PBE predicts that hexagonal zirconium silver antimonide Zr5AgSb3 [P6_3/mcm] has a near-Fermi-level density of states (DOS, window half-width ≈ 0.4 eV) of 0.658 states/eV per atom. LDA predicts that a neutral chromium antisite on the iron site in hexagonal chromium iron boride CrFeB4 [P-6m2] (24-atom supercell) has a near-Fermi-level density of states (DOS, window half-width ≈ 0.4 eV) of 0.456 states/eV per atom.